Computed values

Calculations on Sn3Ge3N8 in Pm with GGA-PBEsol (remark: doubtful) yield a hole mass (harmonic mean over directions) of 2.119 m_e.